DFT results

isolated Cu adatom on Ta(110) with 25% Ga in the top layer
functional: r2SCAN+rVV10
remark: the added element's arrangement is assumed
shortest interatomic distance to Ta at the top of the lowest hopping barrier: 2.52 Å
vertical distance above the clean surface's outermost atom at the saddle of the minimum-barrier hop: 1.96 Å
Bader partial charge at the lowest-barrier hop's transition state: -0.38 e
absolute Hirshfeld spin moment of the adatom at the saddle point of the easiest hop: 0.00 μ_B

a single Cr adatom on bare θ-TaN(0001), ending in Ta
functional: rev-vdW-DF2
shortest interatomic distance to Ta at the top of the lowest hopping barrier: 2.61 Å
vertical distance above the clean surface's outermost atom at the saddle of the minimum-barrier hop: 2.11 Å
Bader partial charge at the lowest-barrier hop's transition state: 0.05 e
absolute Hirshfeld spin moment of the adatom at the saddle point of the easiest hop: 3.76 μ_B